[r2SCAN+rVV10] Zr(NEtMe)4 adsorbed on hydroxylated bixbyite Y2O3(111), with 3.1 bridging OH per nm², coverage 0.52 per nm², intact: d_min(N_ads-Y_surf) = 2.64 angstrom, d_min(Zr_ads-O_surf) = 2.18 angstrom, largest change in Zr–N bond distance upon adsorption = 0.104 angstrom, largest change in C–N bond distance upon adsorption = 0.023 angstrom, maximum change in C–C bond length upon adsorption = 0.012 angstrom